We ran HSE on neutral antisite Re on the S sublattice (site 4 of 4) in ReS8VW2 in Imm2 (pure-element reservoirs, 24-atom supercell) (remark: doubtful: it includes the strain energy of another functional's geometry) and found that its formation energy E_f is 5.45 eV.